1. V₂Be₃Si (space group R3̄m): DFT-r2SCAN density 4.28 g/cm³, energy above competing phases 6 meV/atom, cohesive energy 4.69 eV/atom, states at Fermi level 0.10 per eV per atom
2. AgCuSb₂S₄ (space group P2₁/m): DFT-r2SCAN density 5.02 g/cm³, energy above competing phases 17 meV/atom, cohesive energy 3.24 eV/atom
3. Mn₆Al₅Si₆ (space group Pmm2): r²SCAN+rVV10 density 5.00 g/cm³, energy above competing phases 138 meV/atom, cohesive energy 4.23 eV/atom, states at Fermi level 0.12 per eV per atom
4. Be4IrO7 (space group F-43m): DFT-r2SCAN density 5.21 g/cm³, energy above competing phases 71 meV/atom, cohesive energy 5.67 eV/atom
5. CaPt₂AuB (space group P4mm): DFT-r2SCAN density 13.06 g/cm³, energy above competing phases 21 meV/atom, cohesive energy 5.31 eV/atom, states at Fermi level 0.14 per eV per atom
6. Cu₃Au₃Ta₂Te₈ (space group R3m): r²SCAN+rVV10 density 8.09 g/cm³, energy above competing phases 8 meV/atom, cohesive energy 4.03 eV/atom
7. La4AsS3 (space group I4/mmm): DFT-r2SCAN density 5.67 g/cm³, energy above competing phases 3 meV/atom, cohesive energy 5.73 eV/atom, states at Fermi level 0.49 per eV per atom
8. Cu2Te2Se (space group P-1): DFT-r2SCAN density 6.28 g/cm³, energy above competing phases 105 meV/atom, cohesive energy 2.98 eV/atom, states at Fermi level 0.22 per eV per atom
9. Ca2AgN (space group P-1): DFT-r2SCAN density 4.15 g/cm³, energy above competing phases -6 meV/atom, cohesive energy 3.67 eV/atom, states at Fermi level 0.12 per eV per atom
10. VWSi₄N₈ (space group Pmma): DFT-r2SCAN density 5.28 g/cm³, energy above competing phases 55 meV/atom, cohesive energy 6.09 eV/atom
11. ZrPtGe (space group Pnma): DFT-r2SCAN density 11.60 g/cm³, cohesive energy 6.15 eV/atom, states at Fermi level 0.067 per eV per atom
12. K₃NaBaW₃O₁₂ (space group Ia3̄): DFT-r2SCAN density 4.75 g/cm³, energy above competing phases 35 meV/atom, cohesive energy 5.66 eV/atom
13. NbVO₄ (space group I4₁md): r²SCAN+U density 5.19 g/cm³, energy above competing phases 5 meV/atom
14. WMo(BO₃)₂ (space group R3̄): r²SCAN+U density 6.48 g/cm³, energy above competing phases 15 meV/atom
15. BaTeF₆ (space group R3̄): r²SCAN+rVV10 density 5.32 g/cm³, energy above competing phases 89 meV/atom, cohesive energy 4.24 eV/atom
16. Sn₃W₂O₉ (space group P6₃/m): DFT-r2SCAN density 5.24 g/cm³, cohesive energy 5.53 eV/atom
17. Hf₂TiO₆ (space group P4₂/mnm): r²SCAN+U density 7.81 g/cm³, energy above competing phases 47 meV/atom
18. NH₄In₄Br₅ (space group P4̄): r²SCAN+rVV10 density 4.66 g/cm³, energy above competing phases 28 meV/atom, cohesive energy 2.95 eV/atom
19. SrTa2O6 (space group Amm2): DFT-r2SCAN density 7.35 g/cm³, energy above competing phases 41 meV/atom, cohesive energy 7.12 eV/atom
20. BaPbFeMoO₆ (space group R3m): DFT-r2SCAN density 7.65 g/cm³, energy above competing phases 85 meV/atom, cohesive energy 5.34 eV/atom, states at Fermi level 0.18 per eV per atom
21. Mo₄TcGeB₂ (space group I4/mcm): DFT-r2SCAN density 9.43 g/cm³, energy above competing phases 52 meV/atom, cohesive energy 5.90 eV/atom, states at Fermi level 0.70 per eV per atom
22. Hf₃TiAl₃ (space group P6mm): DFT-r2SCAN density 8.61 g/cm³, energy above competing phases -4 meV/atom, cohesive energy 5.39 eV/atom, states at Fermi level 0.38 per eV per atom
23. NiCu₃Ga₄Al₄ (space group P4̄3m): DFT-r2SCAN density 5.73 g/cm³, energy above competing phases 21 meV/atom, cohesive energy 3.74 eV/atom, states at Fermi level 0.28 per eV per atom
24. BAsO3 (space group R3c): DFT-r2SCAN density 3.23 g/cm³, energy above competing phases 68 meV/atom, cohesive energy 5.35 eV/atom